| Crystal | System | Theory | Remark | Result |
|---|---|---|---|---|
| aqueous oxidation of the Ge-Ge bond of Ge(GeH3)(SiH3)(OH)-GeH3 (a cluster model of SiGe) by peracetic acid | extra explicit H2O: 3, etchant: 1 mol/L, mechanism: one-step oxidation | LC-ωPBE-D3(BJ)/SMD//B3LYP-D4 | this method missed its lab check | Gibbs free energy of the reactant complex relative to the separated reactants at 25 °C 16.8 kJ/mol; Gibbs energy of the transition state relative to the separated reactants (3 Ge-O bonds form, Ge-Ge breaks and O-O breaks, 25 °C) 157.1 kJ/mol; Gibbs free energy of the product complex relative to the separated reactants at 25 °C -362.2 kJ/mol |
| Ge-Si bond oxidation in an aqueous medium with ClO⁻ as the oxidant (SiGe represented by a GeH$_{2}$(SiH$_{3}$)-SiH$_{3}$ cluster) | extra explicit H2O: 3, etchant: 1 mol/L, mechanism: one-step oxidation | LC-ωPBE-D3(BJ)/SMD//B3LYP-D4 | this method missed its lab check | Gibbs free energy of the reactant complex relative to the separated reactants at 25 °C 32.7 kJ/mol; Gibbs energy of the transition state relative to the separated reactants (Ge-O forms, Si-O forms, Ge-Si breaks and O-Cl breaks, 25 °C) 78.6 kJ/mol; Gibbs free energy of the product complex relative to the separated reactants at 25 °C -368.5 kJ/mol |
| aqueous cleavage of the Ge-H bond of GeH(GeH3)2-H (a cluster model of germanium) by OH⁻ with N(CH3)4⁺ | adduct-free direct pathway, 1 M etchant as a preformed complex, 3 added explicit waters | ωB97M-V/SMD//B3LYP-D4 | this method missed its lab check | Gibbs free energy of the reactant complex relative to the separated reactants at 25 °C 20.4 kJ/mol; Gibbs energy with respect to the infinitely separated reactants of the intermediate with the bond cleaved and a new group attached to the centre at 25 °C 108.9 kJ/mol; Gibbs free energy of the product complex relative to the separated reactants at 25 °C 12.1 kJ/mol |
| aqueous Si(SiH$_{3}$)$_{3}$-H + HF$_{2}$⁻ reaction (Si-H cleavage, Si cluster model) | associative pathway, 3 additional explicit waters, etchant concentration 1 mol/L | ωB97M-V/C-PCM//B3LYP-D4 | this method missed its lab check | Gibbs free energy of the reactant complex relative to the separated reactants at 25 °C 35.3 kJ/mol; free energy of TS1 with respect to the isolated reactants at 25 °C (Si–F formation with 2 H transfers) 73.9 kJ/mol; Gibbs energy of the addition intermediate at 25 °C measured from the isolated reactants 65.0 kJ/mol; relative Gibbs energy of TS2 (Si-H cleavage and H transfer, 25 °C, separated reactants = 0) 92.3 kJ/mol; Gibbs free energy of the product complex relative to the separated reactants at 25 °C -28.6 kJ/mol |